First-principles data

DFT (LDA) predicts that C4H5BrClN3 (P-1) (at 1.5 GPa) (remark: doubtful) has an average electron effective mass of 3.88 m0.
DFT-r2SCAN predicts that Co2Ni3Si10 (Immm) (+2.4% biaxial strain in the (001) plane, other dimensions held) has an avg. NN distance rNN of 2.315 Å, a smallest first-neighbour distance of silicon of 2.292 Å and a longest Si–neighbour distance in the first coordination sphere of 2.778 Å.
SevenNet-l3i5 (machine-learned potential) gives ordered LaTa0.5Nb0.5O4 (C2) (-0.8% biaxial strain in the (100) plane) an E_strained − E_unstrained of 0.878 meV/atom and a mean biaxial stress (tension positive) of -1.270 GPa.
DFT-r2SCAN gives ZrAgSb (Pnma) a K0 of 102 GPa.
DFT-PBEsol gives PrPtPdIn (P6_3mc) a cell length a of 4.582 Å, a cell parameter along the c axis of 8.982 Å, a calculated density of 11.33 g cm⁻³ and an avg. NN distance rNN of 2.818 Å.
r²SCAN+D3(BJ) gives Mg3Cu3Sb4 (P-43m) a mean density of states in a window of roughly ±0.2 eV centred on EF of 0.414 states/eV per atom.
vdW-DF2 gives LaRhPtSi2 (P4/nmm) a cell volume per atom of 19.5 Å3/atom.
DFT-r2SCAN predicts that ordered Na0.8Li0.2I (R-3m) (+1% biaxial strain in the (11-20) plane) has a cell volume per atom of 32.6 Å3/atom.
DFT-r2SCAN predicts that In2Tl2Al3P7 (R3m) has an average electron effective mass of 0.08 m0.
MACE-MPA-0 (machine-learned potential) predicts that UPd2Si2 (I4/mmm) (+1.2% biaxial strain in the (001) plane) has an E_strained − E_unstrained of 2.075 meV/atom and a mean biaxial stress (tension positive) of 1.582 GPa.
DFT-PBEsol gives Mn2RhAuSb2 (P-4m2) a mean density of states in a window of roughly ±0.2 eV centred on EF of 0.314 states/eV per atom, a spin polarisation near the Fermi level of 76.56 % and a maximum local spin moment of 3.719 Bohr magnetons.
DFT-PBEsol gives VWZn (P3m1) (-2% biaxial strain in the (11-20) plane) a mean density of states in a window of roughly ±0.2 eV centred on EF of 0.689 states/eV per atom, a mean Fermi velocity ⟨vF⟩ of 3.216 10⁵ m/s, an E_strained − E_unstrained of 15.29 meV/atom and a mean biaxial stress (tension positive) of -9.095 GPa.
DFT-HSE06 predicts that delafossite AgGaO2 (R-3m) (+2.25% biaxial strain in the (0001) plane) has a computed Eg of 1.99 eV. Measurements on unstrained AgGaO2 (α, R-3m) find a band gap of 2.4 eV.
DFT-r2SCAN predicts that Y2Re2CSi2 (C2/m) (at 3 GPa) has a cell volume per atom of 16.8 Å3/atom.
PET-OMat-S (machine-learned potential) predicts that HfFe4Cu (F-43m) (remark: without LO-TO splitting) has a highest-frequency Γ mode without LO–TO splitting of 359 cm⁻¹.
DFT-PBEsol predicts that Hg6S2SeTe3 (C2/m) has a formation energy from the elements of -0.08 eV per atom.
DFT-r2SCAN predicts that Cr4Cu2CN (Pmm2) (-1.5% uniaxial strain along [001]) (remark: doubtful) has a magnetic moment of 0.07 Bohr magnetons per atom.
DFT-PBEsol predicts that PbSnS3 (P4/mbm) (remark: doubtful: the gap is so narrow that the bands may be crossed or inverted) has a computed Eg of 0.04 eV. When PbSnS3 (orthorhombic, Pnma) is measured, the band gap is 1.05 eV.
LDA+U gives Ag2UO4 (Cmmm) an average electron effective mass of 0.93 m0.
DFT-PBEsol predicts that Ti3NbC2N2 (R-3m) (at 12 GPa) has a cell volume per atom of 9.5 Å3/atom.
SCAN+rVV10 predicts that FeRh2Zn (P4/mmm) has a mean density of states in a window of roughly ±0.2 eV centred on EF of 0.272 states/eV per atom, a mean Fermi velocity ⟨vF⟩ of 6.073 10⁵ m/s, a spin polarisation near the Fermi level of 31.48 % and a maximum local spin moment of 3.371 Bohr magnetons.
r²SCAN+D3(BJ) gives PoBiBr (P3m1) (+1% uniaxial strain along [11-20]) a cell volume per atom of 36.0 Å3/atom.
rev-vdW-DF2 predicts that CO2-III (at 2 GPa) has a computed direct gap Eg,dir of 7.216 eV.
DFT-PBEsol gives Li2UO4 (Cmmm) a hole conductivity effective mass (directional harmonic mean) of 2.582 m0, a G_VRH of 25.95 GPa, an E_Hill of 66.53 GPa, a Voigt-Reuss-Hill Poisson ratio ν_VRH of 0.282 and an isotropic aggregate VP of 3.802 km s⁻¹.
DFT-PBEsol predicts that chalcopyrite CuAlSe2 (I-42d) (+1% uniaxial strain along [001], other dimensions held) has an average electron effective mass of 0.11 m0.
r²SCAN-L gives Pt5CuP (P4/mmm) (+1.5% biaxial strain in the (001) plane) a computed Eg of 0.00 eV.
HSEsol predicts that CrRuIrGa (R3m) (+1% uniaxial strain along [1-100]) (remark: doubtful) has a computed Eg of 0.20 eV.
GFN1-xTB (tight binding) gives ordered Sn0.5Si6.5Pb (P-42m) a cell volume per atom of 24.6 Å3/atom.
vdW-DF-cx gives Rh3Ni7 (C2/m) (+2% biaxial strain in the (100) plane) a magnetic moment of 0.64 Bohr magnetons per atom.
DFT-r2SCAN gives V6ON5 (I4/mmm) (remark: doubtful) a formation energy from the elements of -0.96 eV per atom.
SOGGA predicts that FePd8 (I4/mmm) (on the lattice of FeCo8) has a mean density of states in a window of roughly ±0.2 eV centred on EF of 0.837 states/eV per atom, a spin polarisation near the Fermi level of -2.84 % and a maximum local spin moment of 2.813 Bohr magnetons.
MACE-MPA-0 (machine-learned potential) predicts that VTi5Al2 (R-3m) has a cell volume per atom of 15.7 Å3/atom.